DFT results

Q: What does r²SCAN+rVV10 give for HgAtF (space group P-1, #2)?
A: The mh* (DOS) is 4.4 m_0, the valence-band effective DOS at 300 K is 2.3e+20 per cm³ and the energy separation ΔE to the next valence band is 0.11 eV.

Q: What does hybrid DFT (HSE06) give for C5H5CuN3O6 (space group C2/c)?
A: The calculated direct gap Eg^dir is 3.74 eV.

Q: What does DFT (r2SCAN) give for BaGeMoO6 (space group P312)?
A: The B0 is 102 GPa.

Task: estimate the DFT (r2SCAN) result for Nb3S (space group I-42m).
Answer: Nb 4d electron count per atom (filled states) 4.3, niobium 4d band centre (filled states only, Fermi level at zero) -2.30 eV, S 3p electron count per atom (filled states) 4.2 and sulfur 3p band centre (filled states only, Fermi level at zero) -6.70 eV

Task: estimate the DFT (r2SCAN) result for AlCaGeF (space group P4/nmm, #129).
Answer: B0 64 GPa

Task: estimate the DFT (r2SCAN) result for GaAlGe (space group Pnma).
Answer: mean atomic volume 19.9 Å³ per atom

Q: What does r²SCAN+U give for LiNbO3-type manganese metastannate?
A: The largest on-site spin moment (sphere-integrated) is 4.18 μB, the average spin splitting in the highest 1 eV of occupied states is 0.033 eV, the splitting between spin-up and spin-down bands averaged over the bottom 1 eV of empty states is 0.00 eV and the altermagnetic stabilisation energy, min E_other − min EAM is 4.5 meV per magnetic atom.

Q: What does DFT (r2SCAN) give for Au4PdZr (space group C2/m, #12)?
A: The unscreened Drude plasma frequency ħω_p is 3.60 eV, the minimum principal-axis bare plasma energy ħω_p,min is 3.36 eV, the lowest volume plasmon energy Ep is 10.67 eV, the solar-weighted absorptance of an optically thick sample is 44 %, the T_lum (film thickness 10 nm) is 25 % and the hyperbolic bandwidth is 0.00 eV.

Task: estimate the DFT (r2SCAN) result for ScBiSr2O6 (space group Fm-3m, #225).
Answer: formation enthalpy -2.63 eV/atom

Q: What does r²SCAN+rVV10 give for NbHfSe4 (space group P2/m, #10)?
A: The absolute value of eQV_zz/h at the niobium nucleus is 44.4 MHz and the highest ν_NQR(Nb) is 7.34 MHz.

Q: What does DFT (r2SCAN) give for In2AlCrS6 (space group C2/c)?
A: The net spin moment is 0.00 μB/atom.

Task: estimate the DFT (r2SCAN) result for Rh6ZnIn5 (space group Cmmm).
Answer: Re εr at 633 nm wavelength -0.06 and imaginary dielectric function ε2(633 nm) 19

Q: What does DFT (r2SCAN) give for Ga2Ru2LaB (space group P4/mmm, #123)?
A: The La 5d partial density of states at the Fermi level per eV per La atom is 0.30, the La 4f partial density of states at the Fermi level per eV per La atom is 0.052, the Ru 4d partial density of states at the Fermi level per eV per Ru atom is 0.31, the Ga 4s partial density of states at the Fermi level per eV per Ga atom is 0.024, the Ga 4p partial density of states at the Fermi level per eV per Ga atom is 0.15 and the B 2p partial density of states at the Fermi level per eV per B atom is 0.032.

Task: estimate the DFT (r2SCAN) result for MnCo2 (space group Cmmm).
Answer: mean atomic volume 11.6 Å³ per atom

Q: What does DFT (r2SCAN) give for Ga2LaCa3 (space group Pmc2_1, #26)?
A: The elastic tensor component C44 is 8.4 GPa, the elastic tensor component C55 is 29.2 GPa and the elastic tensor component C66 is 21.8 GPa.

Task: estimate the DFT (r2SCAN) result for Sn2Zn2CaBa (space group P-3m1, #164).
Answer: mean atomic volume 27.9 Å³ per atom